Computed values

Li2HfTeO6 (R3) was studied in r2SCAN+rVV10, where its shear modulus G equals 34 GPa and its E-modulus equals 90 GPa.
Within DFT (r2SCAN), NbFeC (P4/nmm) is found to have a shear modulus G of 148 GPa and an E-modulus of 366 GPa.
the actinium copper oxide AcCuO3 (Pm-3m) was studied in r2SCAN+U, where its shear modulus G equals 96 GPa and its E-modulus equals 242 GPa.
RuSiO4 (I41md) was studied in DFT (r2SCAN), where its shear modulus G equals 155 GPa and its E-modulus equals 394 GPa.